Calculated properties

clean (110) surface of molybdenum, band of the N-H stretch of NH bonded to C and two Mo (one mode per cell) at the reacting site after the step aniline → NHPh* + H* (aniline dissociates at a bond to H), computational cell 1.1 nm² in area by r2SCAN+rVV10 (remark: the product may have lower forms) => mean length of the stretching bonds 1.019 Å, Cartesian force constant between the bond's two atoms (along the bond) 38.9 eV/Å²
corundum (alumina), Ni_i defect, charge -1, spin 1/2, about C1 symmetry, nucleus: O with 3 Al at 1.82 to 1.90 Å and 1 Ni at 1.97 Å, 1.97 Å from the atom with the most spin by HSE (remark: this charge is never the stable one) => net p spin on the atom (in its PAW sphere) 0.096 electrons
the reaction Rh(Me-amd)(CO)2* → Rh(CH3NC(CH3)NCH2)(CO)2* + H* on Rh(111) precovered with 7.6 CO per nm², 1.57 nm² cell, Me-amd: N,N'-dimethylacetamidinate by harmonic transition-state theory on r2SCAN+rVV10//rev-vdW-DF2 (remark: the same calculation in rev-vdW-DF2 missed its lab check on clean surfaces' barriers; any barrier to entering the layer is left out; the slab's lower magnetic state isn't used; may be too fast, as any rise to the separated fragments isn't counted) => log10 of the reaction probability per collision from the gas (300 °C, if the layer doesn't block it) 0.0
In/Ge(100)-p(2×2) (single adatom, clean surface with buckled dimers) by GGA-PBEsol (remark: the same calculation in r2SCAN+rVV10 missed its lab check on barriers; the search for paths was incomplete) => hopping diffusion barrier in the easiest direction 0.165 eV, hopping diffusion barrier in the second easiest direction 0.240 eV
monoclinic (P21/c) Hf0.5Zr0.5O2 with S on 1.56% of the anion sites, no applied stress, one SQS realization with cell contents Hf16Zr16O63S by r2SCAN+rVV10 (remark: not checked against measurements) => mean optical permittivity 4.86
rutile germanium dioxide, (Al_Ge–v_O) defect complex, ground-state structure at each charge state q by r²SCAN (remark: not checked against measurements) => lowest principal value of the elastic dipole (positive if it expands the crystal) (charge +1, Fermi level at the valence band top) -5.4 eV, middle principal value of the elastic dipole (positive if it expands the crystal) (charge +1, Fermi level at the valence band top) 2.9 eV, highest principal value of the elastic dipole (positive if it expands the crystal) (charge +1, Fermi level at the valence band top) 8.3 eV
W substituting for Al at the (211) twin boundary in θ-CuAl2, 2.71 solute atoms per nm² by PBEsol + Landauer transport (remark: the same calculation in r2SCAN missed its lab check on pure metals' clean boundaries; may include another fault beside the boundary; may not be converged) => specific resistance added to the clean boundary's 0.327 fΩ m², specific resistance 1.19 fΩ m², mean electron reflection probability 54.1 %, Landauer conductance per area 0.4532 ×10¹⁵ S/m²
F on N's site with added H near the interface of SiO2 on the polar faces of GaN, Ga-face GaN(0001)/SiO2, interface no. 1, 3.2 Å on the GaN side by HISS (remark: one site in one model; a metastable level in HSE06; its depth differs with its charge; the same calculation in HSE06 missed its lab check) => transition level above valence band of GaN (+2/+1) 0.42 eV
interstitial H near the interface of amorphous Al2O3 on amorphous Si3N4, 2.3 Å into the amorphous Si3N4 from interface 2, bonded to 1 N at charge +1, bonded to 1 Si at charge -1 by HISS (remark: one site in one model; shallow levels aren't counted) => stable charge with the Fermi level at the VBM of amorphous Si3N4 1 e, stable charge with the Fermi level at the CBM of amorphous Si3N4 -1 e
2H-tungsten diselenide, v_W defect, total spin moment of 2 μB in the 0 charge state and 3 μB in the -1 charge state, with a metastable structure in the 0 charge state by HISS (remark: the spin is unsure; this method missed its lab check) => transition level above valence band (0/-1) 0.38 eV, transition level below conduction band (0/-1) 1.16 eV
amorphous InGaZnO4 with 6.9 OH/nm², band of the antisymmetric C-H stretch of CH3 bonded to C (4 modes per cell) at the reacting site after the step O-AlMe(OiPr)* + H2O → O-Al(OH)(OiPr)* + CH4 (earlier: AlMe2(OiPr) monomer binds at O-H and loses Me as CH4), computational cell 1.2 nm² in area by GGA-PBEsol (remark: one small patch, and a learned potential made the glass; the product may have lower forms) => mean length of the stretching bonds 1.104 Å
gaseous MoO2Cl(NEt2), name: chloro(diethylamido)dioxomolybdenum by G0W0@ωB97X-D3(BJ)//ωB97X-D3(BJ) (remark: not checked against measurements) => binding energy of occupied level 25 (counted from the highest, with levels of like energy grouped) 28.5 eV